First-principles data

Rh_1 on Ag(111) by RPBE (remark: the same calculation in r2SCAN+rVV10 missed its lab check on metal adatoms) → adsorption energy from the free atom (negative if bound) -2.252 eV
Co/β-Si₃N₄(0001) (single adatom, clean surface) by HSE06+D3(BJ)//r2SCAN+rVV10 (remark: the same calculation in r2SCAN+rVV10 missed its lab check on metal adatoms; the adatom is metastable, as it's lower once it enters or rearranges the surface; the surface is metastable, as it has a lower form) → adsorption energy from the free atom (negative if bound) -4.002 eV
isolated Ti adatom on monolayer WS₂ under 3% biaxial tensile strain by r2SCAN+rVV10 (remark: this method missed its lab check on metal adatoms) → adsorption energy from the free atom (negative if bound) -2.053 eV
single Zr atom adsorbed on monolayer 1T-ZrS₂ by HSE06+D3(BJ)//r2SCAN+rVV10 (remark: the same calculation in r2SCAN+rVV10 missed its lab check on metal adatoms) → adsorption energy from the free atom (negative if bound) -5.735 eV
a single Mo adatom on Cu(111) with Mn in a quarter of its top layer by r2SCAN+rVV10 (remark: this method missed its lab check on metal adatoms; functionals disagree on its spin; the added element's arrangement is assumed) → adsorption energy from the free atom (negative if bound) -2.770 eV
single Zn adatom on α-quartz SiO2(0001) with 9.7 geminal silanols per nm² by GGA-PBEsol (remark: the same calculation in r2SCAN+rVV10 missed its lab check on metal adatoms; the adatom is only metastable, as it can react with the surface) → adsorption energy from the free atom (negative if bound) -0.042 eV
Nb adatom on bare ZrN(100) by r2SCAN+rVV10 (remark: this method missed its lab check on metal adatoms; the program warned about an electronic state) → adsorption energy from the free atom (negative if bound) -3.775 eV
Cr_1 on Ta(100) by GGA-PBEsol (remark: the same calculation in r2SCAN+rVV10 missed its lab check on metal adatoms; functionals disagree on its spin) → adsorption energy from the free atom (negative if bound) -4.082 eV
single Cr adatom on 1L h-BN by r2SCAN+rVV10 (remark: this method missed its lab check on metal adatoms) → adsorption energy from the free atom (negative if bound) -0.255 eV
a single N adatom on monolayer 1T-PtS2 by rev-vdW-DF2 (remark: not checked against measurements; the adatom is metastable, as it's lower once it enters or rearranges the surface) → adsorption energy from the free atom (negative if bound) -2.600 eV
a single Al adatom on Mo(110) under 3% of biaxial compression by r2SCAN+rVV10 (remark: this method missed its lab check on metal adatoms) → adsorption energy from the free atom (negative if bound) -4.123 eV
individual Pt adatom on a one-atom-thick Cu overlayer lattice-matched to its Pt(111) substrate by RPBE (remark: the same calculation in r2SCAN+rVV10 missed its lab check on metal adatoms; the added element's arrangement is assumed) → adsorption energy from the free atom (negative if bound) -4.050 eV
single silver adatom on ruthenium (0001) subjected to 1.5% in-plane biaxial compression by GGA-PBEsol (remark: the same calculation in r2SCAN+rVV10 missed its lab check on metal adatoms) → adsorption energy from the free atom (negative if bound) -2.933 eV
single indium adatom on the bare NiSi(010) surface indexed in the Pnma setting with b as the smallest lattice parameter by r2SCAN+rVV10 (remark: this method missed its lab check on metal adatoms; probably depends on the cell's size; the thin slab distorts; the surface is metastable, as it has a lower form) → adsorption energy from the free atom (negative if bound) -3.461 eV
S_1 on Al(100) by RPBE (remark: not checked against measurements) → adsorption energy from the free atom (negative if bound) -4.481 eV